Computed values

1. C2H5* dissociation to C2H4* + H* at the (100) surface of rhodium: r2SCAN+rVV10//rev-vdW-DF2 (remark: the same calculation in rev-vdW-DF2 missed its lab check) barrier height from the adsorbed reactant to the transition state 0.21 eV
2. bixbyite In2O3 (Ia-3), Zn-vacancy pair (ZnIn–VIn), at In sites with 6 O neighbors (average 2.18 Å) and 6 O neighbors (average 2.19 Å), spin moment 4 μB in the +2 charge state and 3 μB in the +1 charge state: HSE06 + one-dimensional multiphonon theory (remark: the same atoms are lower as another defect; the spin is unsure; the host also self-traps holes; from an extrapolated curve; other routes probably dominate; the repulsion is overstated; such values missed their lab check badly, and real capture can be far faster) hole capture cross section by direct multiphonon emission at 300 K for the defect in charge state +1 1.9e-22 cm², hole capture cross section by direct multiphonon emission at 150 K for the defect in charge state +1 1.7e-24 cm², hole capture cross section by direct multiphonon emission at 450 K for the defect in charge state +1 1.8e-21 cm², direct multiphonon rate coefficient for hole capture at T = 300 K into the defect with initial charge q = +1 9.9e-16 cm³/s, Ea of the hole-capture cross-section σp(T) around 300 K (initial charge state q = +1) 0.16 eV